According to r2SCAN meta-GGA, the Al vacancy on Al/Sc-terminated C15 Al2Sc(110) (most stable termination, unreconstructed) (remark: this method missed its lab check on pure metals' adatoms; its lowest form is Al vacancy plus Al on Sc's site plus Sc on Al's site; uses lower magnetic states in which it wasn't relaxed; this ideal face wouldn't be stable in equilibrium) has a diffusion barrier E_m along [-110] of 0.85 eV, an activation energy for diffusion along [-110] (formation + migration), stoichiometric crystal at 300 °C of 1.76 eV, an energy of the saddle point for diffusion in the [-110] direction with respect to the unreconstructed defect of 0.84 eV, a migration energy perpendicular to [-110] of 2.24 eV, a diffusion activation energy Q = E_f + E_m across [-110], stoichiometric crystal at 300 °C of 3.14 eV and a saddle-point energy for hopping across [-110], referenced to the unreconstructed defect of 2.22 eV.
At the optB86b-vdW on r2SCAN geometries level, Pt migration by the interstitial mechanism in TaSi2 [P6222] (remark: not checked against measurements) shows a diffusion barrier along [100] of 1.70 eV, a migration barrier in all three dimensions of 1.93 eV and a solution energy at the highest saddle point, relative to bulk Pt of 4.29 eV.
At the r2SCAN meta-GGA level, diffusion of the Ge interstitial or interstitialcy along the Σ7 (321)[-111] symmetric tilt grain boundary in diamond-cubic Si (in the 0 charge state) (remark: not checked against measurements) shows a diffusion barrier along [-111] of 1.93 eV, a diffusion barrier along [1-45] of 1.93 eV, a lowest-direction migration energy relative to bulk of 1.48 eV and a migration barrier in the easiest direction minus the bulk's, plus the segregation energy of -1.24 eV.
At the r2SCAN meta-GGA level, diffusion of O-site C via O vacancies in α-Al2O3 [R-3c] (path: the lowest for long-range travel, charge -2) (remark: not checked against measurements) shows a diffusion barrier of 4.81 eV.
According to RPBE, a vacant Al site on the Al/Hf-terminated (111) facet of HfAl (structure type CrB) (most stable termination, unreconstructed) (remark: the same calculation in r2SCAN missed its lab check on pure metals' adatoms; the path runs obliquely to this direction) has a diffusion barrier E_m along [10-1] of 1.61 eV, an activation energy for diffusion along [10-1] (formation + migration), stoichiometric crystal at 300 °C of 2.46 eV, a migration energy perpendicular to [10-1] of 1.61 eV and a diffusion activation energy Q = E_f + E_m across [10-1], stoichiometric crystal at 300 °C of 2.46 eV.
According to r2SCAN meta-GGA, migration of the C interstitial in monoclinic HfO2 [P21/c] (path: the lowest for long-range travel within one plane, charge -2) (remark: not checked against measurements) has a diffusion barrier of 2.10 eV.
According to optB86b-vdW on r2SCAN geometries, migration of the Ru interstitial in Ti2CN [I41/amd] (ordered alloy) (remark: not checked against measurements) has a diffusion barrier along [100] of 0.75 eV, a migration barrier in all three dimensions of 0.93 eV and a solution energy at the highest saddle point, relative to bulk Ru of 9.56 eV.
At the RPBE level, the point defect Al_i in Al5W [P6322] (remark: the same calculation in r2SCAN missed its lab check on diffusion in compounds) shows an E_m in the basal plane of 0.22 eV, an E_a for diffusion in the a–b plane, formation energy included, stoichiometric material at 300 °C of 4.54 eV, a c-axis migration barrier of 0.08 eV and a Q∥c (formation plus migration), stoichiometric crystal at 300 °C of 4.41 eV.
According to r2SCAN meta-GGA, Ni diffusion by exchange with a vacancy in MoSi2 [I4/mmm] (on the Si sublattice, in a pair with one Si vacancy) (remark: not checked against measurements; activation energies built on it missed their lab check) has a migration energy in the (001) plane of 0.40 eV, an upper-bound activation energy for migration in three dimensions of 2.20 eV and a highest transition-state energy among the impurity hops, referenced to the ground-state impurity–vacancy complex of 0.18 eV.
According to RPBE, diffusion of Rh-site Ga via Rh vacancies in fcc Rh (path: the lowest for long-range travel) has a diffusion barrier of 1.54 eV.
At the r2SCAN meta-GGA level, Hf vacancy migration in Hf [P63/mmc] (diffusion of a constituent element) (remark: not checked against measurements) shows a migration barrier in all three dimensions of 1.08 eV.
According to RPBE on r2SCAN geometries, Ru diffusion by exchange with a vacancy in TaC [Fm-3m] (on the Ta sublattice, in a pair with one Ta vacancy) (remark: not checked against measurements; activation energies built on it missed their lab check) has a migration barrier in all three dimensions of 4.54 eV and a highest transition-state energy among the impurity hops, referenced to the ground-state impurity–vacancy complex of 2.98 eV.
According to HSE06 hybrid DFT, H migration by the interstitial mechanism in zinc-blende SiGe [F-43m] (an ordered alloy, path: the lowest for long-range travel, charge -1) (remark: not checked against measurements) has a diffusion barrier of 0.87 eV, an activation volume for migration (positive when the barrier increases with pressure) of 0.0 Å3, a strain derivative of the migration barrier for biaxial strain in the (001) plane (tensile positive) of 0 meV/%, a lowest (signed) strain coefficient of the migration energy among orientations, under uniaxial tension along [110] of -27 meV/% and a maximum strain derivative of the migration barrier over orientations, uniaxial stress along [110] (tensile strain positive) of 27 meV/%.
According to RPBE, the Si adatom on Ni/Si-terminated fluorite NiSi2(110) (ideal, unreconstructed surface) (remark: the same calculation in r2SCAN missed its lab check on pure metals' adatoms; this ideal face wouldn't be stable in equilibrium) has a diffusion barrier E_m along [-110] of 0.70 eV, an E_m along [-110] (from the lowest metastable state on the path) of 0.05 eV and a migration energy perpendicular to [-110] of 0.82 eV.
According to RPBE, an adsorbed silicon atom on the Si-terminated surface of (021)-oriented C49 TiSi2 (lowest-energy surface reconstruction found within the (1×1) cell) (remark: the same calculation in r2SCAN missed its lab check on pure metals' adatoms; a lower path may exist; uses lower magnetic states in which it wasn't relaxed) has a migration energy perpendicular to [100] of 0.98 eV and a diffusion activation energy Q = E_f + E_m across [100], stoichiometric crystal at 300 °C of 1.33 eV.
According to RPBE, migration of the F interstitial in MnP-type NiSi (path: the lowest for long-range travel along one line) (remark: not checked against measurements) has a diffusion barrier of 0.61 eV.